Computed values

DFT-r2SCAN predicts that intermetallic Ca<sub>3</sub>Cu<sub>3</sub>Ga (C2/m) has a mean atoms-in-molecules (AIM) charge on Ca of 1.31 e, a mean atoms-in-molecules (AIM) charge on Cu of -1.12 e and a mean atoms-in-molecules (AIM) charge on Ga of -0.58 e. DFT-r2SCAN gives intermetallic Y<sub>4</sub>CoSn<sub>8</sub> (Pmm2) a mean atoms-in-molecules (AIM) charge on Y of 1.58 e, a mean atoms-in-molecules (AIM) charge on Co of -0.65 e and a mean atoms-in-molecules (AIM) charge on Sn of -0.71 e.